DFT results

At the r²SCAN + transition-state theory level, H interstitial in low-density amorphous InGaZnO4 (5.24 g/cm³) (168-atom sample no. 6) (remark: a learned potential made the glass; not checked against measurements) shows an isotope ratio of diffusion coefficients DH/DD at T = 100 °C of 3.4 and an isotope ratio of diffusion coefficients DH/DD at T = 200 °C of 2.5.

At the r²SCAN + transition-state theory level, interstitial H in amorphous In-Ga-Zn oxide (In:Ga:Zn = 3:1:1) (168-atom sample no. 8) (remark: a learned potential made the glass; not checked against measurements) shows an isotope ratio of diffusion coefficients DH/DD at T = 100 °C of 4.1, an isotope ratio of diffusion coefficients DH/DD at T = 200 °C of 2.8 and an isotope ratio of diffusion coefficients DH/DD at T = 300 °C of 2.3.